K3Li2Ba3Al4O2(BO3)6F (space group P-62c); r²SCAN+SOC; hole-band spin splitting: 0.00 meV; conduction-band spin splitting Δ_c: 0.00 meV
Na4SnGe2S6 (space group C2); r²SCAN+SOC; hole-band spin splitting: 8 meV; conduction-band spin splitting Δ_c: 34 meV
Ga2Al4O9 (space group P-3c1); r²SCAN+SOC; hole-band spin splitting: 0.00 meV; valence-band spin-splitting constant: 0.00 eV Å; conduction-band spin splitting Δ_c: 0.00 meV; conduction-band spin-splitting coefficient α: 0.00 eV Å
C10H13NO5 (space group P-1); r²SCAN+SOC; hole-band spin splitting: 0.00 meV; valence-band spin-splitting constant: 0.00 eV Å; conduction-band spin splitting Δ_c: 0.00 meV; conduction-band spin-splitting coefficient α: 0.00 eV Å
Sb3O4F (space group Cc); r²SCAN+SOC; hole-band spin splitting: 3 meV; conduction-band spin splitting Δ_c: 83 meV; conduction-band spin-splitting coefficient α: 0.58 eV Å
Li2(OH)Cl (space group Pnma); r²SCAN+SOC; hole-band spin splitting: 0.00 meV; valence-band spin-splitting constant: 0.00 eV Å; conduction-band spin splitting Δ_c: 0.00 meV; conduction-band spin-splitting coefficient α: 0.00 eV Å
Cs2HgIBr3 (space group P21/m); r²SCAN+SOC; hole-band spin splitting: 0.00 meV; valence-band spin-splitting constant: 0.00 eV Å; conduction-band spin splitting Δ_c: 0.00 meV; conduction-band spin-splitting coefficient α: 0.00 eV Å
PtSi64 (space group R-3m); r²SCAN+SOC; hole-band spin splitting: 0.00 meV; valence-band spin-splitting constant: 0.00 eV Å; conduction-band spin splitting Δ_c: 0.00 meV; conduction-band spin-splitting coefficient α: 0.00 eV Å